Within DFT (r2SCAN), the (131) face of BBeFe (space group Cmcm, #63) is found to have a work function of 4.7 eV.
The (105) surface of Ca2Cu6As5 (space group I4/mmm) was studied in DFT (r2SCAN), where its work function equals 4.6 eV.
Within DFT (r2SCAN), the (110) face of Au3RhZr2 (space group P4mm, #99) is found to have a work function of 4.4 eV.
The (211) face of tetragonal RhTi was studied in DFT (r2SCAN), where its work function equals 3.9 eV.
Within DFT (r2SCAN), the (100) face of Sc6SeTe2 (space group C2/m, #12) is found to have a work function of 3.7 eV.
The (105) face of Mn4OsV5 (space group P4/mmm, #123) was studied in DFT (r2SCAN), where its work function equals 4.5 eV.
The (100) surface of Ta6AlSb (space group Pm-3) was studied in DFT (r2SCAN), where its work function equals 4.2 eV.
Within DFT (r2SCAN), the (130) face of C3Cr2V2 (space group Cmcm, #63) is found to have a work function of 4.4 eV.
Within DFT (r2SCAN), the (01-12) face of Ga4Ir2Mn (space group R-3m, #166) is found to have a work function of 4.2 eV.
The (010) face of SeSiY2 (space group Cmcm, #63) was studied in r2SCAN+rVV10, where its work function equals 3.1 eV.
The (105) face of B4Fe2Mn (space group Immm, #71) was studied in DFT-PBEsol, where its work function equals 5.1 eV.
Within DFT (r2SCAN), the (103) face of Mo7Ta (space group Immm, #71) is found to have a work function of 3.9 eV.